Simulation summary

Task: estimate the r²SCAN result for Sc4ZrN4 (I4/m).
Answer: cell volume per atom 12.9 Å^3/atom

Q: What does r²SCANh give for Rb2Ge2S5 (C2/c)?
A: The static relative permittivity is 7.1.

Q: What does PBEsol, with HSE06's band energies give for Li2HgSiTe4 (I-42m)?
A: The share of electron resistivity from LA and TA phonon scattering (nearest 5%) is 0.00 %, the τm (electrons) is 48 fs, the best-axis electron mobility from a full-matrix-element calculation is 490 cm²/(V s), the magnitude of the Seebeck coefficient at an electron concentration of 10¹⁸ cm⁻³ in that model is 290 μV/K, the electron density-of-states effective mass (HSE06) is 0.19 m_0 and the ab-plane electron mobility μe for tetragonal, trigonal or hexagonal symmetry is 490 cm²/(V s).

Task: estimate the r²SCAN+rVV10 result for MgAl2SiN4 (Pmn21).
Answer: E_form -1.55 eV atom⁻¹

Q: What does GGA-PBEsol give for the (110) surface of NiSi2 (Fm-3m) (no spin)?
A: The surface energy per unit area is 1.33 J m-2.

Task: estimate the r²SCAN result for Mg2RuSi2 (C2/m).
Answer: r2SCAN logarithmically averaged phonon energy ħω_log 22.2 meV, λL (clean limit, r2SCAN) 63 nm, ξ_clean (r²SCAN) 2208 nm and electron–phonon coupling constant times mean square phonon energy in r2SCAN 282 meV²

Task: estimate the r²SCAN result for Ag2NiF6 (P21/c).
Answer: incompressibility 75 GPa

Task: estimate the r²SCAN result for Bi3Mo2AsO12 (P1).
Answer: magnetization M 0.00 μB/atom

Q: What does Boltzmann equation in r²SCAN give for CuGeAsS (R3m)?
A: The relative coherence contribution to the lattice thermal conductivity at 300 K (BTE, r2SCAN) is 0.55 % and the ⟨Γ/ω⟩ (phonon BTE, r2SCAN, 300 K) is 1.36 %.

Task: estimate the GGA-PBEsol result for ordered AgGaTe1.5Se0.5 (C2) (temperature: 300).
Answer: κL in the highest-conductivity direction (BTE, PBEsol, 300 K) 1.73 W/m·K, average lattice thermal conductivity of the isotopically pure crystal at 300 K (BTE, PBEsol) 1.69 W/m·K, relative contribution of four-phonon processes to the scattering of heat-carrying modes at 300 K, from the Boltzmann transport equation with the PBEsol functional 22.6 %, Λ50 (PBEsol phonon BTE, 300 K) 48.0 nm, a-axis lattice thermal conductivity at 300 K (BTE, PBEsol) 1.68 W/m·K and lattice thermal conductivity along the b axis at 300 K from the Boltzmann transport equation with PBEsol 1.71 W/m·K

Q: What does r²SCAN+rVV10 give for CaCd2ZnSe4 (I-42m)?
A: The magnetization M is 0.00 μB/atom.

Q: What does AFQMC on cohesion (against r²SCAN) give for magnesium aluminate spinel (Fd-3m)?
A: The AFQMC correction to the cohesive energy is 0.01 eV atom⁻¹.